Calculated properties

Task: estimate the r2SCAN+rVV10 result for Hf(NMe2)4 adsorbed on bare amorphous HfO2 (coverage 0.84 per nm², intact) (remark: one small patch, and a learned potential made the glass).
Answer: length of the shortest adsorbate-to-surface Hf-O bond 2.23 Å, length of the shortest adsorbate-to-surface N-Hf bond 2.23 Å, largest change in Hf-N bond length on adsorption 0.274 Å and largest change in C-N bond length on adsorption 0.034 Å